First-principles data

The reaction Ge-Se + HBr → Ge-Br + H-Se of one molecule with one Ge-Se bond in GeSe2 (amorphous) (local geometry of one site selected for a low transition state: Ge–Se 2.5 Å, Ge–Se–Ge 93°, 3 Se nearest neighbours at the attacked Ge, 2 Ge at the leaving Se) was studied in transition-state theory on r2SCAN+rVV10 (remark: not checked against measurements; a learned potential made the glass; may be several orders of magnitude too high; no tunnelling or back reaction), where its log10 of the rate constant in s⁻¹ (once the molecule is beside the bond, 25 °C) equals 2.8 and its log10 of the rate per bond in s⁻¹ (in equilibrium with the gas at 1 bar, 25 °C) equals 2.4.

Within transition-state theory on r2SCAN+rVV10, the reaction Ge-O + NH3 → Ge-NH2 + H-O of one molecule with one Ge-O bond in GeO2 (amorphous) (local geometry of one site selected for a low transition state: Ge–O 1.77 Å, Ge–O–Ge 114°, 4 O nearest neighbours at the attacked Ge, 2 Ge at the leaving O) (remark: not checked against measurements; a learned potential made the glass; may be several orders of magnitude too high; no tunnelling or back reaction) is found to have a log10 of the rate constant in s⁻¹ (once the molecule is beside the bond, 25 °C) of 3.6 and a log10 of the rate per bond in s⁻¹ (in equilibrium with the gas at 1 bar, 25 °C) of 3.6.

upward diffusion of subsurface oxygen at the Si/Ti-terminated (0001) facet of Ti5Si3 (least strongly bound atom of the O adlayer (4.2 nm⁻², 2 per cell), from its lowest-energy site within 2.15 Å below the surface to its lowest-energy adsorption site, other adatoms remaining on the surface) was studied in RPBE + harmonic transition-state theory on rescaled rev-vdW-DF2 geometries and vibrations (remark: not checked against measurements; the saddle leads to a state with another adatom moved), where its log10 of the rate constant in s⁻¹ (200 °C) equals -11.2, its log10 of the rate constant in s⁻¹ (300 °C) equals -7.0 and its log10 of the rate constant in s⁻¹ (400 °C) equals -4.0.

O diffusing outward at the Ru(10-10) surface (least strongly bound atom of the O adlayer (14.4 nm⁻², 10 per cell), from its lowest-energy site within 2.15 Å below the surface to its lowest-energy adsorption site, other adatoms remaining on the surface) was studied in r2SCAN+rVV10 + harmonic transition-state theory on rescaled rev-vdW-DF2 geometries and vibrations (remark: not checked against measurements), where its log10 of the rate constant in s⁻¹ (200 °C) equals 4.9, its log10 of the rate constant in s⁻¹ (300 °C) equals 6.4 and its log10 of the rate constant in s⁻¹ (400 °C) equals 7.4.

near-surface diffusion of N deeper into Al/Ru-terminated RuAl(110) (1.3 N/nm², most stable surface site → most stable subsurface site within the top 2.15 Å) was studied in rev-vdW-DF2 + harmonic transition-state theory (remark: not checked against measurements), where its log10 of the rate constant in s⁻¹ (200 °C) equals -2.5, its log10 of the rate constant in s⁻¹ (300 °C) equals 0.2 and its log10 of the rate constant in s⁻¹ (400 °C) equals 2.1.

near-surface diffusion of H deeper into Ni/Si-terminated NiSi(010) (axes b < a < c, the most weakly bound atom of an adsorbed layer of 10.4 H atoms/nm² (6 per cell), with the others left on the surface, from its most stable site on the surface to that up to 2.15 Å deep, no tunneling) was studied in RPBE + harmonic transition-state theory on rescaled rev-vdW-DF2 geometries and vibrations (remark: not checked against measurements), where its log10 of the rate constant in s⁻¹ (200 °C) equals 1.4, its log10 of the rate constant in s⁻¹ (300 °C) equals 3.4 and its log10 of the rate constant in s⁻¹ (400 °C) equals 4.8.

Within r2SCAN+rVV10 + harmonic transition-state theory on rescaled rev-vdW-DF2 geometries and vibrations, migration of the N atom deeper into NiAl at its Al-terminated (100) surface (10.6 at./nm² of adsorbed N (7 per simulation cell), surface-to-subsurface migration of the weakest-bound atom between its most stable sites, final depth up to 2.15 Å, others as surface spectators) (remark: not checked against measurements) is found to have a log10 of the rate constant in s⁻¹ (200 °C) of -46.9, a log10 of the rate constant in s⁻¹ (300 °C) of -36.4 and a log10 of the rate constant in s⁻¹ (400 °C) of -29.1.

Within transition-state theory on r2SCAN+rVV10, the reaction In-O + NH3 → In-NH2 + H-O of one molecule with one In-O bond in In2O3 (amorphous) (reacting bond 2.15 Å, picked for a low product, attacked In CN(O) = 6, leaving O CN(In) = 4, angles to the bond 95°/103°/124°) (remark: not checked against measurements; a learned potential made the glass; other bonds change too; may be several orders of magnitude too high; the search is unsure in glasses with a metal; leaves out any barrier to the bond's final parting; no tunnelling or back reaction) is found to have a log10 of the rate constant in s⁻¹ (once the molecule is beside the bond, 25 °C) of 0.2 and a log10 of the rate per bond in s⁻¹ (in equilibrium with the gas at 1 bar, 25 °C) of -24.1.

Within RPBE + harmonic transition-state theory on rescaled rev-vdW-DF2 geometries and vibrations, migration of the O atom deeper into Cu at its (100) surface (5.1 at./nm² of adsorbed O (3 per simulation cell), surface-to-subsurface migration of the weakest-bound atom between its most stable sites, final depth up to 2.15 Å, others as surface spectators) (remark: not checked against measurements) is found to have a log10 of the rate constant in s⁻¹ (200 °C) of -4.5, a log10 of the rate constant in s⁻¹ (300 °C) of -1.4 and a log10 of the rate constant in s⁻¹ (400 °C) of 0.7.

Within BEEF-vdW + harmonic transition-state theory on rescaled rev-vdW-DF2 geometries and vibrations, near-surface diffusion of P deeper into Co/Si-terminated CoSi2(110) (1.2 P/nm², most stable surface site → most stable subsurface site within the top 2.15 Å) (remark: not checked against measurements; the saddle leads to a state with a displaced host atom) is found to have a log10 of the rate constant in s⁻¹ (200 °C) of -22.8, a log10 of the rate constant in s⁻¹ (300 °C) of -16.7 and a log10 of the rate constant in s⁻¹ (400 °C) of -12.3.

The reaction Nb-O + NH3 → Nb-NH2 + H-O of one molecule with one Nb-O bond in amorphous Nb2O5 (at one 1.84 Å bond picked for a low transition state, with the attacked Nb bonded to 5 O, and the leaving O to 2 Nb at an angle of 132° to the bond) was studied in transition-state theory on r2SCAN+rVV10 (remark: not checked against measurements; a learned potential made the glass; other bonds change too; may be several orders of magnitude too high; the search is unsure in glasses with a metal; no tunnelling or back reaction), where its log10 of the rate constant in s⁻¹ (once the molecule is beside the bond, 25 °C) equals -5.3 and its log10 of the rate per bond in s⁻¹ (in equilibrium with the gas at 1 bar, 25 °C) equals -5.3.

Within rev-vdW-DF2 + harmonic transition-state theory, inward diffusion of N at the Si-terminated ZrSi2(021) surface (axes c < a < b, the most weakly bound atom of an adsorbed layer of 4.9 N atoms/nm² (3 per cell), with the others left on the surface, from its most stable site up to 2.58 Å deep to that 2.58 to 5.16 Å deep) (remark: not checked against measurements; a lower route may have been missed) is found to have a log10 of the rate constant in s⁻¹ (200 °C) of -12.1, a log10 of the rate constant in s⁻¹ (300 °C) of -7.7 and a log10 of the rate constant in s⁻¹ (400 °C) of -4.6.

Within transition-state theory on r2SCAN+rVV10, the reaction Si-O + H2 → Si-H + H-O of one molecule with one Si-O bond in a-SiO2 with a low mass density (local geometry of one site selected for a low transition state: Si–O 1.62 Å, Si–O–Si 129°, 4 O nearest neighbours at the attacked Si, 2 Si at the leaving O) (remark: not checked against measurements; the glass is a bond-switching model; may be several orders of magnitude too high; no tunnelling or back reaction) is found to have a log10 of the rate constant in s⁻¹ (once the molecule is beside the bond, 25 °C) of -27.5 and a log10 of the rate per bond in s⁻¹ (in equilibrium with the gas at 1 bar, 25 °C) of -29.2.

The reaction Si-H + HCl → Si-Cl + H2 of one molecule with one Si-H bond in SiN:H (Si-rich, amorphous, H content 13 at.%, model Si52N56H16) (at one 1.48 Å Si–H bond selected for a low transition-state energy, attacked Si coordinated by 1 H and 3 N, leaving H by 1 Si) was studied in transition-state theory on r2SCAN+rVV10 (remark: not checked against measurements; the glass is a bond-switching model; may be several orders of magnitude too high; no tunnelling or back reaction), where its log10 of the rate constant in s⁻¹ (once the molecule is beside the bond, 25 °C) equals -6.1 and its log10 of the rate per bond in s⁻¹ (in equilibrium with the gas at 1 bar, 25 °C) equals -7.5.

Within RPBE + harmonic transition-state theory on rescaled rev-vdW-DF2 geometries and vibrations, Cl in-diffusion at the Si-terminated (021) surface of C49-TiSi2 (axes a < c < b, 1.2 Cl atoms/nm², from its most stable site on the surface to that up to 2.37 Å deep) (remark: not checked against measurements; the real surface would probably be partly covered by its own adatoms; the saddle leads to a state with a displaced host atom) is found to have a log10 of the rate constant in s⁻¹ (200 °C) of -58.7, a log10 of the rate constant in s⁻¹ (300 °C) of -46.3 and a log10 of the rate constant in s⁻¹ (400 °C) of -37.7.

Within transition-state theory on r2SCAN+rVV10, the reaction Si-O + NH3 → Si-NH2 + H-O of one molecule with one Si-O bond in Hf2Si2O5N2 (amorphous) (bond length 1.59 Å, one bond selected for a low transition-state energy, attacked Si (CN: 3 O, 1 N), leaving O (CN: 1 Si, 1 Hf) at 132° to the Si–O bond) (remark: not checked against measurements; a learned potential made the glass; other bonds change too; may be several orders of magnitude too high; the search is unsure in glasses with a metal; the highest of 3 saddles; includes the molecule's move from another atom, where it may react more easily; rough, as the saddle's unstable mode wasn't resolved; no tunnelling or back reaction) is found to have a log10 of the rate constant in s⁻¹ (once the molecule is beside the bond, 25 °C) of -19.3.